MgGa6Al (space group P4/mmm), neutral Al vacancy, 32-atom cell by DFT (PBEsol) => density of states within about 0.4 eV of the Fermi level 0.401 states/eV per atom
magnetite (iron(II,III) oxide) (space group Fd$\bar{3}$m) by DFT-LDA => density of states within about 0.4 eV of the Fermi level 0.922 states/eV per atom, spin polarisation near the Fermi level -81.16 %, largest spin moment on one atom 3.225 μB [expt.: ordered moment 3.82 μB (for Fe, A site, polarized neutron diffraction)]
4H-silver (space group P6$_3$/mmc) by mBEEF => density of states within about 0.4 eV of the Fermi level 0.268 states/eV per atom
C1 P3 S4 Y8 (space group R$\bar{3}$m), neutral Y$_{i}$ defect, 32-atom host supercell by OFR2 => density of states within about 0.4 eV of the Fermi level 0.368 states/eV per atom
Mo4 V3 (space group R$\bar{3}$), neutral Mo$_{V}$ defect, 28-atom host supercell by SG4 => density of states within about 0.4 eV of the Fermi level 0.691 states/eV per atom
ScPd5Si (space group P4/mmm) by DFT (PBEsol) => density of states within about 0.4 eV of the Fermi level 0.226 states/eV per atom
Au2 Pd2 W1 (space group Cm) by DFT-LDA => density of states within about 0.4 eV of the Fermi level 0.570 states/eV per atom
Mg2PtGaO6 (space group R3), neutral O vacancy (site 1 of 2), 40-atom cell by HSE06 hybrid DFT (remark: doubtful: the run may have ended in a false, metastable or unconverged electronic or spin state) => density of states within about 0.4 eV of the Fermi level 0.282 states/eV per atom
Ta5 Ti1 (space group P2$_1$/m), Hf$_{Ti}$ defect, 1 of 4 replaced by r2SCAN meta-GGA => density of states within about 0.4 eV of the Fermi level 1.342 states/eV per atom
dinickel boride (space group I4/mcm), Cd$_{Ni}$ defect, 1 of 16 replaced by rMS-RPBEl => density of states within about 0.4 eV of the Fermi level 0.587 states/eV per atom
Au1 C1 Mn2 (space group P6$_3$/mmc), neutral N$_{i}$ defect, 32-atom host supercell by r2SCAN meta-GGA => density of states within about 0.4 eV of the Fermi level 0.361 states/eV per atom, spin polarisation near the Fermi level -35.52 %, net spin moment of the cell 42.42 μB, largest spin moment on one atom 2.839 μB
TiSe2 (space group C2/m), Nb substituting for Ti, 1 in 12 by optPBE-vdW => density of states within about 0.4 eV of the Fermi level 0.399 states/eV per atom
Ir2 Mo5 Nb1 (space group P$\bar{4}$m2), neutral V$_{Mo}$ defect (site 2 of 2), 32-atom host supercell by HSE06 hybrid DFT => density of states within about 0.4 eV of the Fermi level 0.808 states/eV per atom
PdNiSb (space group F-43m), Ge substituting for Sb, 1 in 8 by HISS => density of states within about 0.4 eV of the Fermi level 0.429 states/eV per atom
Hf1 V5 (space group P2/m) by r2SCAN meta-GGA => density of states within about 0.4 eV of the Fermi level 1.535 states/eV per atom
Cu2 O4 Sn1 Zn1 (space group Pmm2) by vdW-DF-cx => density of states within about 0.4 eV of the Fermi level 0.480 states/eV per atom, largest spin moment on one atom 0.002 μB
Hf2 Ir2 La1 (space group I4/mmm) by TASK => density of states within about 0.4 eV of the Fermi level 0.747 states/eV per atom
Au1 Cu2 La2 (space group P4/mbm), Cd$_{Cu}$ defect, 1 of 12 replaced by r2SCAN+rVV10 => density of states within about 0.4 eV of the Fermi level 0.774 states/eV per atom
Co2 Ga1 Hf1 (space group P4/mmm), Al$_{Co}$ defect, 1 of 16 replaced by r2SCAN+SOC (remark: doubtful: the average over energy may be far from the value at the Fermi level itself, and can even change the other way) => density of states within about 0.4 eV of the Fermi level 0.614 states/eV per atom
Nb9 Se1 Te17 (space group Cm) by r2SCAN meta-GGA => density of states within about 0.4 eV of the Fermi level 0.434 states/eV per atom
CuGeAsTe (space group R3m) by DFT (PBEsol) => density of states within about 0.4 eV of the Fermi level 0.295 states/eV per atom
C3 N4 Zr8 (space group C2/m), neutral N$_{i}$ defect, 30-atom host supercell by r2SCAN-L => density of states within about 0.4 eV of the Fermi level 0.287 states/eV per atom
AlB2-type niobium diboride, Ga$_{Nb}$ defect, 12.5% Ga-doped by SG4 => density of states within about 0.4 eV of the Fermi level 0.365 states/eV per atom
TaMo3Se8 (space group Pm), Fe substituting for Mo (site 3 of 3), 1 in 6 by r2SCAN meta-GGA => density of states within about 0.4 eV of the Fermi level 0.144 states/eV per atom
Co1 Cu1 Ni1 Ti1 (space group F$\bar{4}$3m), Pt$_{Ni}$ defect, 1 of 8 replaced by DFT-LDA => density of states within about 0.4 eV of the Fermi level 0.626 states/eV per atom
Al2 Au1 Zr2 (space group P4/mbm), Pt$_{Au}$ defect, 1 of 8 replaced by r2SCAN+SOC => density of states within about 0.4 eV of the Fermi level 0.378 states/eV per atom
Ag1 Mg1 Pd1 Zr1 (space group F$\bar{4}$3m), neutral Ag$_{Zr}$ defect, 32-atom host supercell by rev-vdW-DF2 => density of states within about 0.4 eV of the Fermi level 0.644 states/eV per atom
Ca3InNSb2 (space group Immm), Si substituting for Sb, 1 in 10 by DFT-LDA => density of states within about 0.4 eV of the Fermi level 0.291 states/eV per atom
ordered TaAs$_{0.4}$P$_{0.6}$ (space group P$\bar{6}$m2), neutral P$_{As}$ defect, 30-atom host supercell by DFT (PBEsol) => density of states within about 0.4 eV of the Fermi level 0.184 states/eV per atom
Ca1 Pd1 Rh1 Y1 (space group F$\bar{4}$3m) by r2SCAN+D3(BJ) => density of states within about 0.4 eV of the Fermi level 0.421 states/eV per atom
Ni2 Si3 V1 (space group R3m), neutral Vac$_{Ni}$ defect (next to 5 Si and 3 V), 24-atom host supercell by HSE06 hybrid DFT => density of states within about 0.4 eV of the Fermi level 0.289 states/eV per atom
La1 N1 Ni1 Si1 (space group P4/nmm), C$_{N}$ defect, 1 of 8 replaced by HSE06 hybrid DFT => density of states within about 0.4 eV of the Fermi level 0.342 states/eV per atom